Computed values

| Compound | Case | Functional | Remark | Result |
|---|---|---|---|---|
| decomposition of surface-bound CHNH to surface-bound HCN and hydrogen adatom on Mo(321) | - | rev-vdW-DF2 | not checked against measurements | reaction energy E_rxn, non-interacting separate adsorbates -0.79 eV |
| pristine Ru(0001) | reaction Hf(NMe2)4 → Hf(NMe2)3* + NMe2* (Hf(NMe2)4 = tetrakis(dimethylamido)hafnium) at a full inhibitor layer of acetylacetone (enol) (bound by Hacac → C5H7O2* + ½ H2; 2.5 per nm²), less one molecule per cell,, simulation cell cross-section 1.57 nm² | r²SCAN+rVV10 | not checked against measurements; other bonds change too; the inhibitors move aside, over an unknown barrier | ΔE, separated reactants → adsorbed products 0.20 eV |
| amorphous SiO₂ with 4.1 OH/nm² | reaction [C2H3O2]* + AlMe3 → Me* + [C2H3O2]AlMe2 (AlMe3 = trimethylaluminium) at a full inhibitor layer of acetic acid (bound by AcOH + OH* → C2H3O2* + H2O; 3.4 per nm²), less one molecule per cell,, simulation cell cross-section 1.45 nm² | rev-vdW-DF2//r²SCAN+rVV10 | not checked against measurements; one patch of a glass that a learned potential made; the slab has a lower form | ΔE, separated reactants → adsorbed products -1.51 eV; reaction energy from the separated reactants to the separated products -1.09 eV |